monoclinic HfO2 (P21/c), La on Hf's site next to interstitial Cu, net spin 1 μB at charge -1 and 0 μB at charge -2; DD-r2SCAN (remark: one charge is never the lowest (negative U)); ΔQ (-1/-2): 2.62 amu^½ Å; maximum atomic displacement between charge states -1 and -2: 0.17 Å
tetragonal strontium titanium trioxide (I4/mcm), Rh_Ti center, spin-polarized, total moment 3 μB at charge state +2 and 2 μB at charge state +1; HSE (remark: depends on the cell's size; may include a distortion of the host itself); ΔQ (+2/+1): 1.77 amu^½ Å; maximum atomic displacement between charge states +2 and +1: 0.09 Å